Calculated properties

Task: estimate the PBEsol+DMFT result for orthorhombic Bi$_2$SnPd [Cmmm, #65] (same cell size and shape as PdSnSb$_2$).
Answer: maximum PM-phase persistent d-shell moment 0.024 μB, max. d-shell μ$_{inst}$ 0.688 μB and ratio of the quasiparticle effective mass to the band mass 1.004

Q: What does PBEsol+DMFT give for NaFeO3 [R-3]?
A: The maximum PM-phase persistent d-shell moment is 2.794 μB and the max. d-shell μ$_{inst}$ is 3.069 μB.

Task: estimate the PBEsol+DMFT result for hexagonal Zn$_2$Ni$_3$Ba [P6/mmm, #191].
Answer: maximum PM-phase persistent d-shell moment 0.049 μB, max. d-shell μ$_{inst}$ 0.912 μB and ratio of the quasiparticle effective mass to the band mass 1.280

Task: estimate the PBEsol+DMFT result for orthorhombic VCs$_2$I$_3$F [Immm, #71] (uniaxial [010] strain of +3%).
Answer: maximum PM-phase persistent d-shell moment 2.994 μB and max. d-shell μ$_{inst}$ 3.039 μB

Q: What does PBEsol+DMFT give for orthorhombic FeTiO$_3$ [Amm2, #38]?
A: The maximum PM-phase persistent d-shell moment is 3.816 μB and the max. d-shell μ$_{inst}$ is 3.847 μB.

Q: What does PBEsol+DMFT give for marcasite ferrous disulfide [Pnnm, #58]?
A: The maximum PM-phase persistent d-shell moment is 0.000 μB and the max. d-shell μ$_{inst}$ is 1.414 μB.

Q: What does PBEsol+DMFT give for orthorhombic Sn$_2$Fe$_9$Si [Immm, #71]?
A: The maximum PM-phase persistent d-shell moment is 2.358 μB and the max. d-shell μ$_{inst}$ is 2.612 μB.

Task: estimate the PBEsol+DMFT result for tetragonal Bi$_2$Mn$_2$Ca [I4/mmm, #139] (at 0.5 GPa).
Answer: maximum PM-phase persistent d-shell moment 4.671 μB and max. d-shell μ$_{inst}$ 4.709 μB

Task: estimate the PBEsol+DMFT result for alpha-V2O5 [Pmmn] (+1.5% biaxial strain in the (100) plane).
Answer: maximum PM-phase persistent d-shell moment 0.000 μB and max. d-shell μ$_{inst}$ 1.463 μB

Q: What does PBEsol+DMFT give for cubic ZnPdRhY [F-43m, #216]?
A: The maximum PM-phase persistent d-shell moment is 0.046 μB, the max. d-shell μ$_{inst}$ is 1.094 μB and the ratio of the quasiparticle effective mass to the band mass is 1.040.

Task: estimate the PBEsol+DMFT result for Tl2NiBr5 [I4mm].
Answer: maximum PM-phase persistent d-shell moment 1.024 μB and max. d-shell μ$_{inst}$ 1.397 μB

Q: What does PBEsol+DMFT give for V2Ni5Pd [I4/mmm]?
A: The maximum PM-phase persistent d-shell moment is 1.117 μB, the max. d-shell μ$_{inst}$ is 2.146 μB and the ratio of the quasiparticle effective mass to the band mass is 1.868.

Q: What does PBEsol+DMFT give for hexagonal ordered Mo$_{0.5}$W$_{0.5}$N [P-6m2, #187] (same cell size and shape as ZrWN$_2$)?
A: The maximum PM-phase persistent d-shell moment is 0.191 μB, the max. d-shell μ$_{inst}$ is 1.768 μB and the ratio of the quasiparticle effective mass to the band mass is 1.114.

Q: What does PBEsol+DMFT give for rhombohedral NbAg$_3$SeTe$_3$ [R3m, #160] (same cell size and shape as K$_3$NbSeTe$_3$)?
A: The maximum PM-phase persistent d-shell moment is 0.049 μB and the max. d-shell μ$_{inst}$ is 1.717 μB.

Q: What does PBEsol+DMFT give for hexagonal Al$_2$Ni$_4$ZrSc [P-6m2, #187]?
A: The maximum PM-phase persistent d-shell moment is 0.052 μB, the max. d-shell μ$_{inst}$ is 1.001 μB and the ratio of the quasiparticle effective mass to the band mass is 1.108.

Q: What does PBEsol+DMFT give for cubic V$_3$HfCo$_4$ [Im-3m, #229]?
A: The maximum PM-phase persistent d-shell moment is 0.769 μB, the max. d-shell μ$_{inst}$ is 2.061 μB and the ratio of the quasiparticle effective mass to the band mass is 2.276.

Task: estimate the PBEsol+DMFT result for tetragonal Co$_2$TaMg [P4/mmm, #123].
Answer: maximum PM-phase persistent d-shell moment 0.339 μB, max. d-shell μ$_{inst}$ 1.431 μB and ratio of the quasiparticle effective mass to the band mass 1.606

Task: estimate the PBEsol+DMFT result for trigonal Co$_2$CaO$_6$ [P-31m, #162] (+2.25% [11-20] uniaxial strain, lateral dimensions fixed).
Answer: maximum PM-phase persistent d-shell moment 1.402 μB, max. d-shell μ$_{inst}$ 2.003 μB and ratio of the quasiparticle effective mass to the band mass 2.839

Task: estimate the PBEsol+DMFT result for tetragonal Mn$_2$ErSi$_2$ [I4/mmm, #139].
Answer: maximum PM-phase persistent d-shell moment 1.797 μB and max. d-shell μ$_{inst}$ 2.524 μB

Task: estimate the PBEsol+DMFT result for Mg2Rh3In [Cmmm].
Answer: maximum PM-phase persistent d-shell moment 0.049 μB, max. d-shell μ$_{inst}$ 1.080 μB and ratio of the quasiparticle effective mass to the band mass 1.137

Q: What does PBEsol+DMFT give for CrSe [P63/mmc] (remark: not the ground state)?
A: The maximum PM-phase persistent d-shell moment is 3.764 μB and the max. d-shell μ$_{inst}$ is 3.934 μB.

Task: estimate the PBEsol+DMFT result for trigonal PtTiS$_2$Se$_2$ [P3m1, #156] (uniaxial [1-100] strain of -3%).
Answer: maximum PM-phase persistent d-shell moment 0.066 μB, max. d-shell μ$_{inst}$ 1.458 μB and ratio of the quasiparticle effective mass to the band mass 1.086

Task: estimate the PBEsol+DMFT result for orthorhombic OsMn$_2$Si [Pmmm, #47].
Answer: maximum PM-phase persistent d-shell moment 2.594 μB and max. d-shell μ$_{inst}$ 2.962 μB

Q: What does PBEsol+DMFT give for orthorhombic Ru$_3$TaSc$_2$Si$_3$ [Amm2, #38]?
A: The maximum PM-phase persistent d-shell moment is 0.086 μB, the max. d-shell μ$_{inst}$ is 1.473 μB and the ratio of the quasiparticle effective mass to the band mass is 1.117.

Q: What does PBEsol+DMFT give for orthorhombic AgCuO$_2$ [Pmna, #53]?
A: The maximum PM-phase persistent d-shell moment is 0.354 μB, the max. d-shell μ$_{inst}$ is 0.842 μB and the ratio of the quasiparticle effective mass to the band mass is 1.688.

Q: What does PBEsol+DMFT give for tetragonal AuV [P4/mmm, #123]?
A: The maximum PM-phase persistent d-shell moment is 1.064 μB, the max. d-shell μ$_{inst}$ is 2.245 μB and the ratio of the quasiparticle effective mass to the band mass is 1.993.

Q: What does PBEsol+DMFT give for cubic GaInMn$_6$C$_2$ [Fm-3m, #225] (+2% [001] uniaxial strain, lateral dimensions fixed)?
A: The maximum PM-phase persistent d-shell moment is 2.857 μB and the max. d-shell μ$_{inst}$ is 3.199 μB.

Task: estimate the PBEsol+DMFT result for HfV2O [Cmmm].
Answer: maximum PM-phase persistent d-shell moment 0.419 μB, max. d-shell μ$_{inst}$ 1.922 μB and ratio of the quasiparticle effective mass to the band mass 1.429

Q: What does PBEsol+DMFT give for orthorhombic Ni$_2$Te [Cmcm, #63] (+1% biaxial strain parallel to (010))?
A: The maximum PM-phase persistent d-shell moment is 0.168 μB, the max. d-shell μ$_{inst}$ is 1.012 μB and the ratio of the quasiparticle effective mass to the band mass is 1.585.

Q: What does PBEsol+DMFT give for cubic Al$_4$Ni$_3$Pt [Im-3m, #229]?
A: The maximum PM-phase persistent d-shell moment is 0.052 μB, the max. d-shell μ$_{inst}$ is 0.935 μB and the ratio of the quasiparticle effective mass to the band mass is 1.143.

Task: estimate the PBEsol+DMFT result for B2 titanium monoaluminide [Pm-3m, #221].
Answer: maximum PM-phase persistent d-shell moment 0.289 μB, max. d-shell μ$_{inst}$ 1.663 μB and ratio of the quasiparticle effective mass to the band mass 1.252

Q: What does PBEsol+DMFT give for Y<sub>2</sub>MnRe<sub>3</sub>Al<sub>4</sub>C<sub>2</sub> [#69]?
A: The maximum PM-phase persistent d-shell moment is 1.414 μB, the max. d-shell μ$_{inst}$ is 2.316 μB and the ratio of the quasiparticle effective mass to the band mass is 1.964.